{"formula": "SrCo2Ga3", "sg": "Cmcm", "case": "neutral Sr vacancy, 24-atom cell", "xc": "vdW-DF2", "density of states within about 0.4 eV of the Fermi energy [states/eV per atom]": 0.700}
{"formula": "FeN₂", "sg": "#58", "case": "(010) face, 4.6 Å film", "xc": "r2SCAN+SOC", "density of states within about 0.2 eV of the Fermi energy [states/eV per atom]": 0.324, "highest spin moment of any atom [Bohr magnetons]": 1.877, "largest absolute orbital contribution to an atom's magnetic moment [Bohr magnetons]": 0.048}
{"formula": "Ti₅ZnGa₂", "sg": "#12", "case": "Au atom occupying a Zn lattice site (Au_Zn), 1 in 4", "xc": "PET-OMAD-S (machine-learned potential)", "energy of substitution [eV]": -0.60}
{"formula": "CaF2-type PtAl₂", "case": "Mo atom occupying a Pt lattice site (Mo_Pt), 1 in 16", "xc": "MACE-MPA-0 (machine-learned potential)", "energy of substitution [eV]": 4.01}
{"formula": "MgHf₂Pd₉", "sg": "#123", "case": "neutral Mg antisite on the Hf site (Mg_Hf), 24-atom cell", "xc": "r2SCAN meta-GGA", "average outward displacement of the defect's nearest neighbors [Å]": 0.006, "maximum host-atom displacement [Å]": 0.058}
{"formula": "BaNbP2O8", "sg": "C2/m", "case": "neutral O interstitial, 36-atom cell", "xc": "HISS", "density of states within about 0.4 eV of the Fermi energy [states/eV per atom]": 0.108}
{"formula": "FeRh₂In", "sg": "#225", "case": "(110) face, 4.4 Å film", "xc": "HSE12s", "remark": "doubtful: it includes the strain energy of another functional's geometry", "surface energy σ [J/m²]": 1.70}
{"formula": "Mg₂ZrPt₉", "sg": "#123", "case": "neutral Mg monovacancy (V_Mg), 24-atom cell, from the pure elements", "xc": "HSE06 hybrid DFT", "remark": "doubtful: it includes the strain energy of another functional's geometry", "E_f [eV]": 3.81}
{"formula": "Ti3Ru2Cu", "sg": "P4/mmm", "case": "neutral Cu-on-Ti antisite (next to 8 Ru), 24-atom cell, from the pure elements", "xc": "r2SCAN+SOC", "remark": "doubtful: it includes the strain energy of another functional's geometry", "E_f [eV]": 2.01}
{"formula": "Ga₃AlP₂Sb₂", "sg": "#5", "case": "neutral Al monovacancy (V_Al), 32-atom cell, from the pure elements", "xc": "MS0", "remark": "doubtful: it includes the strain energy of another functional's geometry", "E_f [eV]": 3.53}
{"formula": "HfTiTe₄", "sg": "#10", "case": "atomically thin sheet, 2 layers", "xc": "rVV10", "cleavage energy Ecl [J/m²]": 0.47}
{"formula": "Pd₃AuSn₂Sb₆", "sg": "#148", "xc": "r2SCAN+rVV10+SOC", "density of states within about 0.4 eV of the Fermi energy [states/eV per atom]": 0.417}
{"formula": "NiTiO₃", "sg": "#161", "case": "Sb atom occupying a Ni lattice site (Sb_Ni), 1 in 8", "xc": "r2SCAN meta-GGA", "remark": "not the ground state; doubtful: two programs disagree under PBEsol", "energy of substitution [eV]": 2.84}
{"formula": "Pb₅Sn₂Se₂Te₅", "sg": "#8", "case": "Ge atom occupying a Sn lattice site (Ge_Sn) (next to 3 Se and 3 Te), 1 in 6", "xc": "optB88-vdW", "remark": "doubtful: it includes the strain energy of another functional's geometry", "energy of substitution [eV]": 0.66}
{"formula": "Rh₇Pt₅", "sg": "#12", "case": "Fe atom occupying a Rh lattice site (Fe_Rh) (next to 5 Pt and 7 Rh), 1 in 21", "xc": "DFT (PBEsol)", "energy of substitution [eV]": -0.46}
{"formula": "LaLuNb₂O₈", "sg": "#3", "case": "Cl atom occupying an O lattice site (Cl_O) (site 1 of 4), 1 in 16", "xc": "HSE06 hybrid DFT", "net μ_spin per cell [Bohr magnetons]": 1, "highest spin moment of any atom [Bohr magnetons]": 0.452}
{"formula": "Ti₂Nb₃CN₄", "sg": "#187", "case": "neutral Nb monovacancy (V_Nb) (site 2 of 2), 40-atom cell, from the pure elements", "xc": "HSE06 hybrid DFT", "remark": "doubtful: it includes the strain energy of another functional's geometry", "E_f [eV]": 4.18}
{"formula": "Ca₂Cu₃AlGe₄", "sg": "#115", "case": "neutral Ge antisite on the Cu site (Ge_Cu) (8-fold site), 30-atom cell", "xc": "HSE06 hybrid DFT", "density of states within about 0.4 eV of the Fermi energy [states/eV per atom]": 0.188}
{"formula": "Mg₃La₃PdIn₂", "sg": "#189", "case": "(10-10) face, 6.6 Å film", "xc": "DFT (PBEsol)", "calculated band gap Eg [eV]": 0.00}
{"formula": "RhCo₂Ni₃Al₆", "sg": "#38", "case": "neutral Rh antisite on the Co site (Rh_Co) (site 1 of 2), 24-atom cell, from the pure elements", "xc": "HSE06 hybrid DFT", "remark": "doubtful: it includes the strain energy of another functional's geometry", "E_f [eV]": -1.75}
{"formula": "AgAl", "sg": "#42", "case": "Au atom occupying an Ag lattice site (Au_Ag) (site 2 of 4), 1 in 12", "xc": "r2SCAN+SOC", "energy of substitution [eV]": -0.75}
{"formula": "Ti₅GaSb₂", "sg": "#140", "xc": "DFT (PBEsol)", "formation energy [eV/atom]": -0.62}
{"formula": "YAsO", "sg": "#44", "case": "(100) face, 3.9 Å film", "xc": "DFT (PBEsol)", "surface energy σ [J/m²]": 0.76}
{"formula": "MgTiAu₄", "sg": "#65", "case": "(010) face, 4.3 Å film", "xc": "WC", "remark": "doubtful: it includes the strain energy of another functional's geometry", "surface energy σ [J/m²]": 1.81}
{"formula": "In₂Ga₃AsSb₄", "sg": "#160", "case": "(11-20) face, 6.6 Å film", "xc": "SOGGA", "calculated band gap Eg [eV]": 0.17}
{"formula": "TaZn₂", "sg": "#194", "case": "Ga atom occupying a Zn lattice site (Ga_Zn) (6-fold site), 12.5% Ga", "xc": "BLYP", "density of states within about 0.4 eV of the Fermi energy [states/eV per atom]": 0.417}
{"formula": "Rh3CuZn2", "sg": "Cmmm", "case": "(010) surface, 18.9 Å film", "xc": "r2SCAN+SOC", "electron work function [eV]": 4.93}
{"formula": "Ti₄SiC₂", "sg": "#63", "xc": "HSE06 hybrid DFT", "atomic volume [Å³/atom]": 12.5}
{"formula": "Ta₂Co", "sg": "#140", "case": "Si atom occupying a Co lattice site (Si_Co), 1 in 8", "xc": "r2SCAN meta-GGA", "energy of substitution [eV]": -1.24}
{"formula": "Hf₃Zn₂", "sg": "#123", "case": "(110) face, 4.6 Å film", "xc": "r2SCAN meta-GGA", "surface energy σ [J/m²]": 1.89}
{"formula": "Pu₂O₂S", "sg": "#164", "case": "neutral Pu monovacancy (V_Pu), 30-atom cell", "xc": "MS0", "net μ_spin per cell [Bohr magnetons]": 52, "highest spin moment of any atom [Bohr magnetons]": 4.924}
{"formula": "LaPdBi₂", "sg": "#129", "case": "(101) face, 8.4 Å film", "xc": "BLYP", "remark": "doubtful: it includes the strain energy of another functional's geometry", "surface energy σ [J/m²]": 0.37}